Computed values

Crystal, Case, Method, Remark, Momentum-transfer cross section at 100 eV [Å²], Momentum-transfer cross section at 300 eV [Å²], Momentum-transfer cross section at 1000 eV [Å²], Momentum-transfer cross section at 3000 eV [Å²]
isolated system of one neutral indium atom and one neutral hafnium atom, "lowest-energy electronic solution found, classical scattering integral over the repulsive part of the pair potential, energy as ECM", scalar-relativistic LDA, not checked against measurements, 5.38, 3.45, 2.00, 1.13
isolated system of one neutral xenon atom and one neutral thallium atom, "lowest-energy electronic solution found, classical scattering integral over the repulsive part of the pair potential, energy as ECM", scalar-relativistic LDA, not checked against measurements, 6.23, 4.03, 2.35, 1.31
isolated system of one neutral lithium atom and one neutral xenon atom, "lowest-energy electronic solution found, classical scattering integral over the repulsive part of the pair potential, energy as ECM", scalar-relativistic Hartree-Fock, not checked against measurements, 2.56, 1.28, 0.525, 0.206
isolated system of one neutral germanium atom and one neutral lutetium atom, "lowest-energy electronic solution found, classical scattering integral over the repulsive part of the pair potential, energy as ECM", scalar-relativistic r2SCAN, not checked against measurements, 4.53, 2.89, 1.64, 0.921